Calculated properties

Q: What does r2SCAN+rVV10 give for Ca4Pt3Bi8 [P-4m2]?
A: The optical dielectric constant (real part, 633 nm) is -13 and the ε″(633 nm) is 8.7.

Q: What does r2SCAN meta-GGA give for Sc4C2BiSb [P-6m2, no. 187]?
A: The optical dielectric constant (real part, 633 nm) is 3.7 and the ε″(633 nm) is 13.

Task: estimate the r2SCAN+rVV10 result for Au2P2S6 [C2/m, no. 12].
Answer: optical dielectric constant (real part, 633 nm) 5.6 and ε″(633 nm) 2.7

Q: What does r2SCAN meta-GGA give for YNi4In6 [I-42m]?
A: The optical dielectric constant (real part, 633 nm) is 8.5 and the ε″(633 nm) is 29.

Q: What does r2SCAN meta-GGA give for the iridium indium sulfide IrIn4S [Imma, no. 74]?
A: The optical dielectric constant (real part, 633 nm) is 8.3 and the ε″(633 nm) is 13.

Q: What does r2SCAN meta-GGA give for ordered SrIn0.5Ga2Al1.5 [P-4m2, no. 115]?
A: The optical dielectric constant (real part, 633 nm) is 4.3 and the ε″(633 nm) is 32.

Task: estimate the r2SCAN+rVV10 result for the strontium lanthanum magnesium telluride Sr3La3MgTe8 [R-3m, no. 166].
Answer: optical dielectric constant (real part, 633 nm) 6.7 and ε″(633 nm) 0.26

Task: estimate the r2SCAN meta-GGA result for the Nb-Mo compound Nb9Mo7 [Pm-3m, no. 221].
Answer: optical dielectric constant (real part, 633 nm) -3.1 and ε″(633 nm) 21